DFT results

When a free-standing (110) film of 6 cation layers cut from tetragonal (P42/nmc) HfO2 (indexed on a 3.6 × 3.6 × 5.2 Å cell, with 2 HF taken up on each face per 26 Å² cell) is calculated with r²SCAN+rVV10 (remark: not checked against measurements; it may have no barrier to the lower form; sensitive to the arrangement of H; only metastable; the k-mesh can miss a band edge), the electron affinity (EA) based on the bulk conduction band edge, averaged over the top and bottom surfaces is 2.30 eV.